Crystal, Case, Theory, Remark, log10 of the forward rate constant in s⁻¹ at 200 °C, log10 of the forward rate constant in s⁻¹ at 300 °C, log10 of the forward rate constant in s⁻¹ at 400 °C
the reaction Ru(cyclo[CCHCHCHCHCH])(chd)* → Ru(chd)* + cyclo[CCHCHCHCHCH]* on Ru(0001) precovered with 7.5 CO per nm², "1.59 nm² cell, chd: 1,3-cyclohexadiene", harmonic transition-state theory on rev-vdW-DF2, "this method missed its lab check on clean surfaces' barriers; an adsorbate's ring lies on the surface, and has nearly left its metal", 6.8, 7.8, 8.6